{"compound": "OH-terminated α-cristobalite SiO2(101), 4.9 single SiOH/nm²", "system": "reaction O-Fe(C5H5)* + H2O → O-Fe(OH)* + CpH (co-reactant's ligand exchange; following O-H* + FeCp2 → O-Fe(C5H5)* + CpH; the grafted Fe is bonded to one O and one OH of the surface), lateral cell area of 1.63 nm²", "method": "HSE06-D3(BJ)//r2SCAN+rVV10", "remark": "r2SCAN+rVV10 missed its lab check on barriers", "activation barrier (from an intermediate) [eV]": 0.76, "transition-state energy (relative to the separated reactants) [eV]": -0.17, "reverse barrier (from an intermediate) [eV]": 0.78, "overall barrier (largest rise from any state to a later one, desorption included) [eV]": 1.51}
{"compound": "Ge(110), with one H on each top Ge atom", "system": "etch step (*Ge)(*GeH)GeF2 + HF(g) + H2O(g) → (*GeH)GeF3 + *GeH + H2O(g) (HF breaking the Ge-Ge back bond, with H2O as the proton's relay; once the site has reacted with 1 HF), 1.36 nm² cell", "method": "r2SCAN+rVV10", "remark": "this method missed its lab check on barriers; a higher saddle may lie on the way; other bonds change too", "activation barrier (from the adsorbed state) [eV]": 4.03, "transition-state energy (relative to the separated reactants) [eV]": 2.99, "reverse barrier (from the adsorbed products) [eV]": 2.62}
{"compound": "stepped Si(001)-(2×1) (rebonded SB steps, otherwise clean)", "system": "reaction CH3* + H* → CH4(g) (recombinative desorption) at the two atoms of the upper terrace's last dimer (Si-CH3 and Si-H), lateral cell area of 4.73 nm²", "method": "rev-vdW-DF2//r2SCAN+rVV10", "remark": "r2SCAN+rVV10 missed its lab check on barriers; the steps were kept buckled, though a level form with spins is lower in some methods", "activation barrier [eV]": 2.66}